Calculations on a freestanding sheet of ZnSnSe2 [R3m] (3 layers thick) with r2SCAN+D3(BJ) (remark: doubtful: the gap is so narrow that the bands may be crossed or inverted) yield a calculated band gap of 0.0 eV.
Calculations on bcc Fe(001) (21.2 Å thick) with r2SCAN+rVV10 (remark: doubtful: it includes the strain energy of another functional's geometry) yield a surface energy of 2.6 J/m². In experiments on Fe (Im-3m), the mean surface energy is 2.17 J/m².